DFT results

- ordered Ga0.5Al0.5Se (space group P-6m2): PET-OMAD-S+D3(BJ) (machine-learned potential) lowest zone-center optical phonon frequency (negative if imaginary) 26.98 1/cm
- SbAsN2O2 (space group P1): PBE0 atomic volume 17.7 Å3/atom